* zirconium disilicide (ZrSi2) (space group Cmcm, no. 63), O trapped at a vacancy of Si, lowest in energy of the symmetry-distinct Si sites, O coordination: 1 Si + 2 Zr, incl. vacancy formation, reference states: gaseous O2 for O, pure element for the removed Si: r²SCAN+rVV10 on rescaled r²SCAN geometries (remark: not checked against measurements) heat of solution without zero-point correction -1.72 eV, impurity solution energy after r2SCAN zero-point correction -1.69 eV
* β-Si3N4(10-10) with 4.5 NH2 and 4.5 NH per nm², O atom (in CHO2; bonded to C; accepting an H bond from N) of the adsorbed product of the step NH2* + HCOOH → O2CH* + NH3, coverage 0.76 per nm²: r²SCAN ΔSCF on r²SCAN+rVV10 geometries (remark: not checked against measurements; the product may have lower forms) initial-state component of the O 1s binding energy shift with respect to O bound to C in gaseous HCOOH -0.55 eV
* Pt2Si (space group I4/mmm), free-standing 1.83 nm thick (112) film, 9 atomic layers: r2SCAN meta-GGA relaxed interlayer distance between layers 1 and 2 from the top 1.980 Å, relaxed interlayer distance between layers 2 and 3 from the top 2.017 Å, relaxed interlayer distance between layers 3 and 4 from the top 2.033 Å
* gaseous Si(iPr)F2, name: difluoro(isopropyl)silicon: G0W0@ωB97X-D3(BJ)//ωB97X-D3(BJ) (remark: not checked against measurements) IE of occupied level 13, numbered from the top with degenerate levels merged 16.4 eV, IE of occupied level 14, numbered from the top with degenerate levels merged 16.6 eV, IE of occupied level 15, numbered from the top with degenerate levels merged 16.7 eV, IE of occupied level 16, numbered from the top with degenerate levels merged 17.3 eV, IE of occupied level 17, numbered from the top with degenerate levels merged 18.7 eV, IE of occupied level 18, numbered from the top with degenerate levels merged 20.2 eV